First-principles data

vacant oxygen site near the boundary between the Al2O3 overlayer and indium-terminated InP(001), 0.1 Å into the amorphous Al2O3 from interface 1, the upper cation-terminated (001) face of InP against Al2O3 by r2SCAN (remark: one site in one model; one charge is only metastable; includes a wider rearrangement of the stack; the same calculation in HSE06 missed its lab check) → 0/-1 trap level above the InP valence band edge 1.45 eV, -1/-2 trap level above the InP valence band edge 1.76 eV